crystal  symmetry  system  theory  result
hexagonal Ru  P6_3/mmc, hexagonal  cleavage fracture on (11-22) planes, cleaved between atomic layers spaced 1.14 Å apart  r2SCAN meta-GGA  rigid separation energy (at a rigid opening of 1.05 Å) 3.758 J/m²; rigid separation energy (at a rigid opening of 1.4 Å) 4.816 J/m²; rigid separation energy (at a rigid opening of 1.9 Å) 5.846 J/m²; rigid separation energy (at a rigid opening of 2.6 Å) 6.619 J/m²; rigid separation energy (at a rigid opening of 3.6 Å) 7.016 J/m²; rigid separation energy (rigidly separated, far apart) 7.147 J/m²
cubic CoSi2  Fm-3m, cubic  decohesion at a (111) layer of antimony atoms substituting for silicon, fluorite lattice, Sb sheet at 2.05 per nm² = 1 per 4 2D primitive cells, neutral cell, interplanar spacing at the cut 1.53 Å, Si termination on both cleaved faces  r2SCAN meta-GGA  rigid separation energy (rigidly separated, far apart) 2.928 J/m²
cubic CdSe  F-43m, cubic  cleavage fracture on (100) planes, cleaved between atomic layers 1.53 Å apart, one surface Se-terminated and the other Cd-terminated  r2SCAN meta-GGA  rigid separation energy (at a rigid opening of 0.15 Å) 0.037 J/m²; rigid separation energy (at a rigid opening of 0.3 Å) 0.141 J/m²; rigid separation energy (at a rigid opening of 0.45 Å) 0.297 J/m²; rigid separation energy (at a rigid opening of 0.6 Å) 0.493 J/m²; rigid separation energy (at a rigid opening of 0.8 Å) 0.795 J/m²; rigid separation energy (at a rigid opening of 0.97 Å) 1.066 J/m²
cubic GaNi  Pm-3m, cubic  cleavage fracture on (110) planes, cleaved between atomic layers 2.03 Å apart, each surface terminated by both Ni and Ga  r2SCAN meta-GGA  rigid separation energy (at a rigid opening of 1.4 Å) 2.127 J/m²; rigid separation energy (at a rigid opening of 1.9 Å) 2.414 J/m²; rigid separation energy (at a rigid opening of 2.6 Å) 2.584 J/m²; rigid separation energy (at a rigid opening of 3.6 Å) 2.666 J/m²; rigid separation energy (rigidly separated, far apart) 2.697 J/m²